First-principles data

Q: What does rev-vdW-DF2 give for TaW3Se8 in #25 (-1.6% (010) biaxial strain)?
A: The V/N is 20.4 Å³ per atom.

Q: What does SevenNet-l3i5 (machine-learned potential) give for Sc3Hf2TaIr6 in #65?
A: The V/N is 17.3 Å³ per atom.

Task: estimate the vdW-DF-cx result for Mo4C3 in R-3m.
Answer: V/N 11.3 Å³ per atom

Q: What does MACE-MPA-0 (machine-learned potential) give for Mg2Hg3SSe4 in #160?
A: The V/N is 28.7 Å³ per atom.